First-principles data

reaction Zr(CH3CH(CH2)CH3)Cp2Cl* → ZrCp2Cl* + CH3CH(CH2)CH3* on Al-terminated D023-ZrAl3(110) by RPBE//rev-vdW-DF2 (remark: this method puts whole depositions too far uphill) → energy change of the surface reaction, each species adsorbed on its own -0.62 eV
non-crystalline Al₂SiO₅, reaction Al-O + H2 → Al-H + H-O of one molecule with one Al-O bond, for cleavage of one 1.92 Å bond selected for a low transition-state energy, where the attacked Al has 5 O neighbors and the departing O has 3 Al neighbors, with angles of 124° and 127° to the bond at that O by r2SCAN on r2SCAN+rVV10 geometries (remark: the same calculation in r2SCAN+rVV10 missed its lab check on reaction energies; a learned potential made the glass; the search is unsure in glasses with a metal) → energy change on reaction, starting from the free gas and the gas-free glass (negative when favoured) 0.62 eV
dissociation of adsorbed H₂ into 2 adsorbed H on Ni/Si-terminated NiSi(111) precovered with Cl at 6.9 atoms/nm², 1.16 nm² of surface per periodic cell by RPBE//rev-vdW-DF2 (remark: not checked against measurements; the layer rearranges into a higher form than its reference, and a lower one may exist) → energy change of the surface reaction, each species adsorbed on its own 0.26 eV
bare amorphous InGaZnO4, etch step F2(g) → F (on 1 O) + F (on 2 Zn) (F2 breaking its F-F bond), 1.16 nm² cell by rev-vdW-DF2//r2SCAN+rVV10 (remark: not checked against measurements; a lower product lies off this path; one patch of a glass that a learned potential made) → product energy relative to the separated reactants -2.46 eV